[r2SCAN+rVV10] KLiReBr6 (space group #163): potassium 3p occupation number per atom = 6.0, K 3p-band center vs. VBM (occupied states) = -12.60 eV, rhenium 5d occupation number per atom = 5.1, Re 5d-band center vs. VBM (occupied states) = -2.75 eV, bromine 4p occupation number per atom = 5.4, Br 4p-band center vs. VBM (occupied states) = -2.15 eV